| crystal | space group | functional | E_form [eV/atom] |
|---|---|---|---|
| Ru2Sc3Ge3 | Cmcm, no. 63 | r2SCAN | -0.81 |
| PdLuLiSi | F-43m, no. 216 | r2SCAN | -0.72 |
| Pt3La2Si5 | Ibam, no. 72 | r2SCAN | -1.06 |
| Pt11Al5 | P2/m | r2SCAN | -0.86 |
| CrNi9Ge2 | P4/mmm | r2SCAN | -0.14 |
| Al6Fe6Ti | Immm, no. 71 | r2SCAN | -0.29 |
| CdAg2Cs3F9 | P-3m1, no. 164 | r2SCAN | -2.28 |
| Sr2GeI6 | R-3m | r²SCAN+rVV10 | -1.36 |
| Al4MgSr | P6/mmm, no. 191 | r2SCAN | -0.16 |
| Mn7Ru6 | C2 | r2SCAN | 0.08 |
| Pu2DyCs2S6 | C2/m, no. 12 | r²SCAN+rVV10 | -2.01 |
| Cu2AsCl6 | C2/c, no. 15 | r²SCAN+U+rVV10 | -0.69 |